Simulation summary

ordered Mg$_{0.2}$Zn$_{0.8}$ (C2/m), In dopant on a Zn site (site 1 of 2), 1/24 substitution by HSE06 (remark: doubtful) -> mean density of states in a window of roughly ±0.4 eV centred on E$_F$ 0.270 states/eV per atom
ordered Sn$_{0.5}$Ge$_{0.25}$Si$_{0.25}$ (Ama2) by optB88-vdW -> mean density of states in a window of roughly ±0.2 eV centred on E$_F$ 0.090 states/eV per atom
NbZnGa (P4/nmm) by r2SCAN -> volume per atom 16 Å³ per atom
Ca$_5$Pd$_4$Ag (P4/mmm) by HSE06 (remark: doubtful: it includes the strain energy of another functional's geometry) -> formation energy from the elements -0.7 eV per atom
MgMnRhPt (F$\bar{4}$3m), (110) face, thickness t = 6.5 Å by PBEsol -> work function Φ 4.5 eV
Co$_3$Pd$_2$ (P$\bar{6}$m2) by PBEsol -> formation energy from the elements 0.1 eV per atom
V2Ir3Zn (P4/mmm) by HISS -> mean density of states in a window of roughly ±0.4 eV centred on E$_F$ 0.582 states/eV per atom
Ti$_3$W$_3$Al$_2$ (R32), Ta dopant on a W site, 1/12 substitution by r2SCAN -> a-axis length 7.147 Å, cell parameter along the c axis 8.606 Å, average distance from the dopant site to its 14 nearest neighbors 2.928 Å, relative change in mean atomic volume 0.632 %
CaBe$_2$N$_2$ (I4/mcm), (100) face, thickness t = 8.3 Å by PBEsol -> electron affinity (EA) 3.1 eV
silver sulfide (Ag$_2$S) (P2$_1$2$_1$2$_1$), (001) face, thickness t = 10.6 Å by HSE06 (remark: doubtful: it includes the strain energy of another functional's geometry) -> specific surface energy 0.3 J m-2
YScCu, (110) film, about 12 Å thick (on the ordered crystal's own axes), with Zn for the outermost Cu by HSE06 -> mean density of states in a window of roughly ±0.2 eV centred on E$_F$ 0.934 states/eV per atom
Sc4RuZnGa2 (R-3m), Au substituting for Ru, 1 in 4 by r2SCAN+D3(BJ)-ATM -> mean density of states in a window of roughly ±0.4 eV centred on E$_F$ 0.449 states/eV per atom